Simulation summary

DFT (LDA) gives TiSnBa₂O₆ (space group P4mm, #99) (remark: doubtful) a hole mass (harmonic mean over directions) of 1.085 m_e.

Stillinger-Weber (force field) gives CdHgZn2Te4 (space group R3m) (+1.5% biaxial strain in the (0001) plane) a volume of 31.5 Å³ per atom.

DFT-PBEsol predicts that GeBi₃GaTe₇ (space group P3m1, #156) has a density of states within about 0.4 eV of the Fermi level of 0.297 states/eV per atom.

PBEsol+D3(BJ) gives ordered Mg₀.₄Hg₀.₆S₀.₂Te₀.₈ (space group Cm, #8) (remark: doubtful: the gap is so narrow that the bands may be inverted) a mean electron effective mass of 0.04 electron masses.

GFN1-xTB (tight binding) gives B2NP (space group P3m1) (+1% uniaxial strain along [0001]) a lowest optical phonon at the zone centre (negative if imaginary) of 270.3 cm⁻¹.

MEAM (force field) predicts that NiPd (space group R3̄m, #166) ((0001) plane strained biaxially by -1.5%) has a volume of 12.9 Å³ per atom.

PET-OMAD-S (machine-learned potential) gives SrBiO2I (space group Cmcm) (-1.5% uniaxial strain along [100]) (remark: without LO-TO splitting) a highest zone-center phonon frequency of 510 cm⁻¹.

PET-MAD-S 1.6 (machine-learned potential) predicts that BeCd₄Mg₂Se₇ (space group R3m, #160) (remark: without LO-TO splitting) has a highest zone-center phonon frequency of 534 cm⁻¹.

GFN1-xTB (tight binding) gives GeSi5N8 (space group Pm) (-3% uniaxial strain along [010]) a theoretical band gap of 3.85 eV.

SevenNet-0 (machine-learned potential) gives ordered SrZr₀.₅Ti₀.₅O₃ (space group P4/mmm, #123) a volume of 13.6 Å³ per atom.

DFT (r2SCAN) predicts that NbCrLiO₄ (space group P4₃22, #95) has a density of states within about 0.4 eV of the Fermi level of 0.196 states/eV per atom, a spin polarisation near the Fermi level of 66.17 % and a largest spin moment on one atom of 2.675 μB.

vdW-DF-C09 gives ordered PtSe₁.₅Te₀.₅ (space group P3m1, #156) ((0001) plane strained biaxially by -2.4%) a theoretical band gap of 0.00 eV.

DFT-PBE predicts that GeSi₂C₃ (space group P6₃mc, #186) ((112̄0) plane strained biaxially by -1.6%) has a theoretical band gap of 1.71 eV.

DFT-PBE gives a 2D sheet of In₂Se₃ an electron affinity of 5.69 eV.

DFT-PBE predicts that Sn₃SrBa₂O₉ (space group P3̄m1, #164) has a mean electron effective mass of 0.14 electron masses.

DFT-PBE gives Sc₂YN₃ (space group Immm, #71) (at p = 6 GPa) a volume of 12.2 Å³ per atom.

DFT (r2SCAN) predicts that Ni3Cu3Sn2 (space group Pm) (-2% uniaxial strain along [100]) has a lattice constant a of 4.508 Å, a lattice constant b of 4.306 Å, a lattice constant c of 5.402 Å, a density of 9.567 g/cm³, a mean distance to the nearest neighbour of 2.546 Å and a shortest distance from Cu to its first shell of neighbours of 2.517 Å.

PW91 gives hcp Sc a density of states within about 0.2 eV of the Fermi level of 2.011 states/eV per atom, a mean Fermi velocity of 2.318 10⁵ m/s, a Drude plasma energy (mean over directions) of 3.779 eV, a Drude plasma energy (in the basal plane) of 3.095 eV, a Drude plasma energy (along c) of 4.867 eV and a resistivity times mean free path, ρλ (mean over directions) of 8.997 10⁻¹⁶ Ω m².

DFT (r2SCAN) predicts that VMnSr₃O₆ (space group R3̄c, #167) has a largest spin moment on one atom of 4.420 μB.

DFT-PBE predicts that Mo₅TaN₆ (space group C2/m, #12) has a formation energy of -0.57 eV per atom.

BLYP predicts that cubic CdCsCl₃ (space group Pm3̄m, #221) (+3% biaxial strain in (001), no Poisson relaxation) has an energy relative to the unstrained cell of 9.693 meV/atom and a mean in-plane stress, positive in tension of 1.467 GPa.

PBEsol+SOC predicts that TlAs (space group Pm3̄m, #221) has a density of states within about 0.2 eV of the Fermi level of 0.607 states/eV per atom.

DFT-PBEsol predicts that L12 Pt₃Y has a density of 16.70 g/cm³, a mean distance to the nearest neighbour of 2.873 Å, a lattice constant a of 4.063 Å and a mean distance from the Pt site to its 12 nearest neighbours of 2.873 Å. When it is measured, a = 4.075 Å (ordered Cu3Au type).

DFT-PBEsol gives BiAuTe₂ (space group R3m, #160) a density of 9.787 g/cm³, a mean distance to the nearest neighbour of 2.925 Å, a lattice constant a of 4.080 Å and a mean distance from the Au site to its 4 nearest neighbours of 2.845 Å.